| crystal | symmetry | system | functional | remark | result |
|---|---|---|---|---|---|
| V₂RhCoGe₂ | Pmn2₁, no. 31 | - | SevenNet-l3i5 (machine-learned potential) | doubtful: it relaxed to a cell whose proportions differ from the given one's by over 8% | lowest Γ-point phonon frequency excluding acoustic modes (imaginary reported as negative) 62.22 cm-1 |
| ordered Ta₀.₅Nb₀.₅N | - | (10-10) slab, around 10 angstroms thick, outermost nitrogen swapped out for phosphorus | LDA | - | density of electronic states g(E) within roughly 0.2 eV on either side of the Fermi level 0.470 states/eV per atom |
| Cd₂Hg₂Cl₃I₅ | Pmm2, no. 25 | neutral iodine self-interstitial (Iᵢ), 24-atom simulation cell, with respect to the elemental phases | LDA | doubtful: it includes the strain energy of another functional's geometry | ΔE_f 0.1 eV |
| Co2Si-type dinickel germanide (001) surface | - | film thickness 3.6 Å | PBE | - | workfunction 4.5 eV |
| zinc tungsten oxide (ZnWO₄) | F-43m, no. 216 | vanadium at the tungsten position, V doping level: 25% | PBE+U | - | cell spin magnetic moment 1 Bohr magnetons; maximum local spin moment 0.263 Bohr magnetons |
| Hf₂Au (110) surface | I4/mmm, no. 139 | film thickness 6.8 Å | PBE | - | workfunction 3.9 eV |
| tiemannite (mercury(II) selenide) | - | (110) surface, film thickness 17.4 Å | LDA | - | CBM depth below vacuum 5.4 eV |
| TaNb3Al12 | Pmmm | - | PBE | - | density of electronic states g(E) within roughly 0.4 eV on either side of the Fermi level 0.162 states/eV per atom |